First-principles data

crystal & space group & case & method & remark & result \\
\hline
Si(111), with one CH3 on each top Si atom & - & one impact of a neutral 25 eV Ar atom, incident along the normal, aimed at a point 0.1 Å from the highest Si atom, on a line that passes 0.96 Å from H 2.3 Å above the top and 0.99 Å from H 2.3 Å above the top, slab at 0 K & PBEsol on r2SCAN geometries & not checked against measurements; a longer run might end differently; one trajectory, not a mean & net energy change of the relaxed slab plus any departed species at rest, relative to the pristine slab and the free projectile 5.20 eV \\
MgO(100) with 2 Cl substituted for each O at 5.7 per nm², from the bare surface & - & recoil ejection of Mg from the surface, momentum imparted along the outward normal to Mg lying 1.42 Å below the uppermost atom and held to the surface by 6 Mg-Cl bonds, 1.41 nm² surface cell at 0 K & r2SCAN meta-GGA & not checked against measurements & single-point removal energy of neutral Mg with no geometry optimization 9.56 eV \\
a-In–Ga–Zn–O with cation ratio In:Ga:Zn = 10:1:1 & - & In atom (bonded to 6 O; 3.37 Å from the defect) at two interstitial H from a split H2 (charge 0; as one H on metal and a hydroxyl; the metals nearest to either H are In at 1.9 Å, In at 2.0 Å, In at 2.5 Å, In at 2.6 Å and In at 2.7 Å) & LAK on r2SCAN geometries & such values missed their lab check, which had only other elements; a learned potential made the glass & ¹¹⁵In quadrupolar coupling constant C_Q -87 MHz \\
Au & Fm-3m & free-standing 1.19 nm thick (111) film, 5 atomic layers, with 6.8 O atoms/nm² adsorbed in an ordered layer on the top face, 300 K, current along [10-1] & RPBE on rescaled r2SCAN geometries & not checked against measurements; partly reconstructed from the ideal cut & conductance per unit width in the ballistic limit (Fermi energy shifted by -0.2 eV) 9.26 G₀/nm; conductance per unit width in the ballistic limit (Fermi energy shifted by -0.1 eV) 9.10 G₀/nm; conductance per unit width in the ballistic limit (Fermi energy shifted by +0.1 eV) 8.85 G₀/nm; conductance per unit width in the ballistic limit (Fermi energy shifted by +0.2 eV) 8.90 G₀/nm \\
amorphous In-Ga-Zn oxide (In:Ga:Zn = 1:4:1) & - & O atom (bonded to 1 In and 2 Ga; 2.83 Å from the defect) at an O vacancy holding one H (charge -1; as H on metal; the missing O was bonded to 1 In, 1 Ga and 2 Zn; nearest metals Zn at 1.9 Å, Zn at 2.0 Å, Ga at 2.2 Å, In at 2.2 Å and Ga at 3.4 Å) & LAK on r2SCAN geometries & such values missed their lab check; a learned potential made the glass; metals trap two of the electrons, and in HSE06 such forms are almost never as stable as charge +1; includes a lasting rearrangement of the glass & ¹⁷O quadrupole coupling constant (C_Q) 5.14 MHz \\
P21/c monoclinic phase of Hf$_{0.5}$Zr$_{0.5}$O$_{2}$ with Li dopants at 6.25% of cation sites and charge-neutralizing O vacancies at 4.69% of sites & - & no applied stress, one SQS realization with cell contents Hf$_{15}$Zr$_{15}$Li$_{2}$O$_{61}$ & HSE06 hybrid DFT & not checked against measurements & calculated band gap E$_{g}$ (counting any defect levels) 5.37 eV \\
4H-SiC & - & H-C pair ($\mathrm{H_{i}}$–$\mathrm{C_{i}}$), total spin moment of 1 μB in the 0 charge state and 0 μB in the -1 charge state, with a metastable structure in the -1 charge state & r2SCAN meta-GGA & this method missed its lab check & ε(−/0) − E$_{v}$ 2.32 eV; E$_{c}$ − ε(−/0) 0.29 eV \\
La-doped HfO$_{2}$/SiO$_{2}$ gate stack on Si(001) & - & O atom (bonded to 2 Si at 1.64 to 1.65 Å with an angle of 144°; 2.0 Å from the defect's centre; 0.1 Å into the Si from the Si/SiO2 interface at the channel's upper face) at a Si dangling bond (backed by two Si and one O) with added F (charge 0; 0.1 Å into the amorphous SiO2 from the Si/SiO2 interface at the channel's upper face) in a stack & r2SCAN ΔSCF on HSE06 geometries & atoms' shifts narrowly missed their lab check; one small model of the interface; includes this model's interface dipole & shift in the oxygen 1s binding energy from its average in the interior of the amorphous SiO$_{2}$ on the channel's upper face in the structure without the defect -0.95 eV \\
HfN & Fm-3m & Cd on N's site & optB86b-vdW on r2SCAN geometries & not checked against measurements & dissolution energy of Cd with bulk Cd and N$_{2}$ as reference states 10.28 eV \\
Ge(100)-(2×1), with one H on each dimer atom & - & band of the antisymmetric C-H stretch of CH3 bonded to Si (6 modes per cell) at the reacting site after the step Ge-H* + SiMe3(NMe2) → Ge-SiMe3* + HNMe2, 1.3 nm² cell & DFT (PBEsol) & not checked against measurements; the product may have lower forms & IR intensity per cell with the field normal to the surface 6.8 km/mol \\
gaseous GaH2F & - & name: fluorodihydridogallium & G0W0@ωB97X-D3(BJ)//ωB97X-D3(BJ) & - & E$_{B}$ of occupied level 1 (numbered from the HOMO, degenerate levels grouped) 11.9 eV \\
TiN(111)–orthorhombic Hf$_{0.5}$Zr$_{0.5}$O$_{2}$–TiN(111) sandwich structure with its oxygen content raised by 5.6 atoms/nm² & - & Hf atom (bonded to 6 O at 2.01 to 2.31 Å and 1 F at 2.08 Å; bonded to the added F; 2.7 Å into the orthorhombic Hf0.5Zr0.5O2 from the electrode's outer plane that the polarization points towards) at F on O's site (3.8 Å into the orthorhombic Hf0.5Zr0.5O2 from the electrode's outer plane that the polarization points towards) in a stack & r2SCAN ΔSCF & atoms' shifts narrowly missed their lab check; one small model of the interface; the oxide has a head-to-head domain wall; a final state screened by an electron from the metal, up to 1 eV under the poorly screened one; the oxide's binding energies are probably too high & Fermi-referenced Hf 4f binding energy of the solid minus the vacuum-referenced value for HfF$_{4}$ gas -8.21 eV \\